| Formula | Space group | System | Theory | Remark | Result |
|---|---|---|---|---|---|
| FeSi₂ | P4/mmm | Cu_Fe center, 1/8 substitution | optB86b-vdW | - | mean density of states in a window of roughly ±0.4 eV centred on E_F 0.396 states/eV per atom; spin polarisation near the Fermi level 17.76 %; net spin magnetic moment per cell 1.623 μB; highest spin moment of any atom 0.323 μB |
| AlB2-type ZrB₂ | P6/mmm | Nb_Zr center, 1/8 substitution | rev-vdW-DF2 | - | mean density of states in a window of roughly ±0.4 eV centred on E_F 0.150 states/eV per atom |
| Ag23AuSn8 | P4/mmm | - | HSE03 | doubtful | mean density of states in a window of roughly ±0.4 eV centred on E_F 0.257 states/eV per atom |
| Ir₃Mo | P6₃/mmc | Sr_Mo center, 1/6 substitution | HSE06 | - | mean density of states in a window of roughly ±0.4 eV centred on E_F 0.411 states/eV per atom |
| NbMo₂VS₈ | Cm | neutral vanadium antisite on the molybdenum site (site 1 of 2), 24-atom simulation cell | HSE06+D3(BJ) | - | mean density of states in a window of roughly ±0.4 eV centred on E_F 0.140 states/eV per atom; spin polarisation near the Fermi level -26.48 %; net spin magnetic moment per cell 4.479 μB; highest spin moment of any atom 1.191 μB |
| Al₉TaTi₂ | P1̄ | Zn_Al center (site 3 of 4), 1/18 substitution | HSE06 | - | mean density of states in a window of roughly ±0.4 eV centred on E_F 0.294 states/eV per atom |
| WMoPt2 | Pm | - | r²SCAN+SOC | - | mean density of states in a window of roughly ±0.4 eV centred on E_F 0.734 states/eV per atom |
| PtSnTaS₆ | P1 | vanadium atom occupying a tantalum lattice site, 1/4 substitution | r2SCAN | doubtful: the cells may differ in a second way, such as a distortion that only some of them made, so their differences needn't come from the stated change | mean density of states in a window of roughly ±0.4 eV centred on E_F 0.187 states/eV per atom |